Calculated properties

Task: estimate the DFT (PBE) result for monoclinic C4 Ta3 Zr1(010) [P2$_{1}$/m] (4.8 Å film).
Answer: density of states within about 0.2 eV of the Fermi energy 0.665 states/eV per atom

Task: estimate the r2SCAN meta-GGA result for a neutral H interstitial in monoclinic Hf2 N5 Zr3 [C2/m] (30-atom cell, from the pure elements).
Answer: formation energy 1.29 eV

Q: What does DFT (PBE) give for trigonal Hg1 Se1(10$\bar{1}$0) [P3$_{2}$21] (8.7 Å film)?
A: The calculated energy band gap is 1.10 eV.
As measured, bulk Hg1 Se1 (F-43m) has a band gap of 0.0 eV (zero-gap material).

Q: What does PET-OMat-S (machine-learned potential) give for In substituting for Zn (site 3 of 3) in CdZn3Se2Te2 [Pm] (1 in 12)?
A: The energy of substitution is 0.73 eV.

Task: estimate the PBE+rVV10L result for a P atom occupying a Ge lattice site in trigonal C1 Ge1 Si2 [P3m1] (25% P).
Answer: density of states within about 0.4 eV of the Fermi energy 0.263 states/eV per atom

Q: What does HSE06 hybrid DFT give for an isolated sheet of orthorhombic Al2 Cl4 Cr1 Mn1 O4 [Fmm2] (1 layer)?
A: The calculated energy band gap is 1.91 eV.

Task: estimate the DFT (PBE) result for wurtzite CdTe(10$\bar{1}$0) [P6$_{3}$mc] (8.1 Å film).
Answer: conduction band minimum below the vacuum level 3.94 eV
In experiments on CdTe (zinc blende, F-43m), the electron affinity is 4.3 eV.

Task: estimate the mBJ result for a Hg atom occupying a Lu lattice site in rhombohedral Al3 Lu1 O6 [R3] (1 in 4).
Answer: total spin magnetic moment of the cell 1 μ_B and largest single-site spin moment (m$_{max}$) 0.174 μ_B

Q: What does GLLB-SC give for rhombohedral Ag1 S2 Sc1(11$\bar{2}$0) [R3m] (7.5 Å film)?
A: The calculated energy band gap is 3.45 eV.

Q: What does DFT (PBEsol) give for a Zn atom occupying an Al lattice site in rock-salt AlAs (6.25% Zn)?
A: The a-axis lattice constant is 5.250 Å, the average distance from the dopant site to its 6 nearest neighbors is 2.651 Å and the relative change in volume per atom is -0.145 %.

Task: estimate the vdW-DF-cx result for a neutral native Cd interstitial in trigonal Cd2 S3 Se1 Zn2 [P3m1] (32-atom cell, from the pure elements) (remark: doubtful: it includes the strain energy of another functional's geometry).
Answer: formation energy 2.31 eV

Task: estimate the PBE+D3(BJ) result for a sheet of TaMoS2Se2 [Pm] (1 layer).
Answer: mean distance to the closest neighbouring atom 2.476 Å, distance between the outermost atomic planes 3.366 Å, a-axis lattice constant 3.310 Å and lattice constant b 5.726 Å